Simulation summary

Ho2SiO4S (space group Pbcm) / DFT-r2SCAN / rms displacement at 298 K (O, a): 0.074 Å / rms displacement at 298 K (O, b): 0.075 Å / rms displacement at 298 K (O, c): 0.075 Å / rms displacement at 298 K (S, a): 0.090 Å / rms displacement at 298 K (S, b): 0.100 Å / rms displacement at 298 K (S, c): 0.077 Å
CrBO3 (space group R-3c) / r²SCAN+U / rms displacement at 298 K (Cr, c): 0.054 Å / rms displacement at 298 K (Cr, perpendicular to c): 0.050 Å / rms displacement at 298 K (B, c): 0.068 Å / rms displacement at 298 K (B, perpendicular to c): 0.057 Å / rms displacement at 298 K (O, c): 0.073 Å / rms displacement at 298 K (O, perpendicular to c): 0.059 Å